Computed values

r2SCAN meta-GGA predicts that a (100)-oriented orthorhombic NiTaGe surface (No. 62) (slab thickness = 12.4 Å) has a work function of 4.88 eV. r2SCAN meta-GGA gives trigonal V2KBr6 (No. 162) a volume of 31.4 Å³/atom. HSE06 hybrid DFT predicts that trigonal Cu3NiSr2Si2 (No. 156) has a density of states within about 0.4 eV of the Fermi level of 0.315 states/eV per atom. DFT (PBEsol) predicts that Sc3In3TiSe8 (R-3m) has a bulk modulus of 41 GPa. r2SCAN meta-GGA gives a neutral vacancy on the aluminum sublattice in orthorhombic AlZn2Ag4 (No. 65) (28-atom supercell, referenced to the pure elements) (remark: doubtful: it includes the strain energy of another functional's geometry) a formation energy of 1.15 eV. r2SCAN meta-GGA predicts that a neutral Hf-on-V antisite in HfVMn4 (F-43m) (24-atom cell) (remark: doubtful) has a mean outward shift of the defect site's first shell of neighbours of 0.012 Å and a largest shift of a host atom of 0.035 Å. DFT (PBEsol) predicts that a (100)-oriented tetragonal Co2MgB2 surface (No. 139) (slab thickness = 6.9 Å) has a work function of 4.52 eV. PET-OMat-S (machine-learned potential) predicts that rhombohedral Ni3Nb (No. 166) has a shear modulus (Hill average) of 67.85 GPa, a Young's modulus (Hill average) of 183.9 GPa, an elastic constant C11 of 319.8 GPa, an elastic constant C12 of 174.1 GPa, an elastic constant C13 of 149.8 GPa and an elastic constant C33 of 317.8 GPa. r2SCAN meta-GGA predicts that the (110) surface of TiNbMnRu (P4mm) (15.0 Å film) has a mean distance to the nearest neighbour of 2.563 Å, a distance between the film's outermost nuclei of 13.09 Å and a shortest distance between two atoms of 2.388 Å. r2SCAN meta-GGA predicts that a neutral vacancy on the silicon sublattice (next to 9 Mo and 1 Ni) in monoclinic NiMo9Si6 (No. 5) (32 atoms/cell) has a density of states within about 0.4 eV of the Fermi level of 0.603 states/eV per atom. vdW-DF2 predicts that substitutional antimony on the sulfur site in trigonal ordered NbWS0.5Te3.5 (No. 156) (1/4 substitution) (remark: doubtful: it includes the strain energy of another functional's geometry) has a substitution energy of 1.68 eV. r2SCAN meta-GGA predicts that a (100)-oriented tetragonal AlAu surface (No. 129) (slab thickness = 10.6 Å) has a mean distance to the nearest neighbour of 2.569 Å, a distance between the film's outermost nuclei of 8.791 Å and a shortest distance between two atoms of 2.560 Å. N12 gives the neutral oxygen self-interstitial in tetragonal NiCuYBaO5 (No. 99) (36 atoms/cell) a density of states within about 0.4 eV of the Fermi level of 0.352 states/eV per atom. DFT (PBEsol) gives a (0001)-oriented film of In3Zr3Sc (around 12 Å in thickness, indices relative to the ordered structure's axes, outermost In exchanged for Al) a density of states within about 0.2 eV of the Fermi level of 0.937 states/eV per atom. DFT (PBEsol) gives a (110)-oriented film of CuHfSc2 (~9 Å thick, indexed on the ordered crystal's axes) a theoretical band gap of 0.00 eV. r2SCAN meta-GGA gives a neutral Ta vacancy in TaNi9Si2 (P4/mmm) (48-atom cell, from the pure elements) a formation energy of 2.51 eV. HSE06 hybrid DFT predicts that neutral antisite bismuth on the zirconium sublattice in tetragonal BiPd6Zr (No. 123) (32-atom supercell, referenced to the pure elements) (remark: doubtful: it includes the strain energy of another functional's geometry) has a formation energy of 2.64 eV. HSE12 gives a (010)-oriented orthorhombic Ni12Co5Fe surface (No. 65) (slab thickness = 10.5 Å) a density of states within about 0.2 eV of the Fermi level of 0.167 states/eV per atom, a spin polarisation near the Fermi level of 29.37 % and a largest spin moment on one atom of 3.406 μB. HSE06 hybrid DFT predicts that substitutional indium on the copper site in chalcopyrite-type CuPN2 (12.5% In substitution) has a lattice constant a of 4.615 Å, a lattice constant c of 7.562 Å, a mean distance from the doped site to its 4 nearest neighbours of 2.372 Å and a change in volume per atom of 5.188 %. HSEsol gives rhombohedral ordered OsSi0.25Ge0.75 (No. 146) an onset of strong absorption (10 per μm) of 1.462 eV, a reflectance at 589 nm of 46.94 %, a refractive index at 589 nm of 5.110, an extinction coefficient at 589 nm of 1.090, a refractive index at 193 nm of 3.287 and an extinction coefficient at 193 nm of 2.353. r2SCAN meta-GGA gives a (100)-oriented tetragonal NiZnYGe2 surface (No. 119) (slab thickness = 6.0 Å) a work function of 4.12 eV. r2SCAN meta-GGA predicts that the neutral hydrogen interstitial in cubic Sn7Fe3 (No. 229) (40-atom supercell, Fe-rich conditions) has a formation energy of 0.17 eV. optB88-vdW predicts that trigonal Al3Cu3Ir2 (No. 156) has a density of states within about 0.4 eV of the Fermi level of 0.373 states/eV per atom. r2SCAN meta-GGA predicts that substitutional iridium on the aluminum site in cubic CuAl2O4 (copper aluminate) (No. 227) (25% Ir substitution) has a spin polarisation near the Fermi level of -79.32 %, a net spin moment of the cell of 2 μB and a largest spin moment on one atom of 0.518 μB.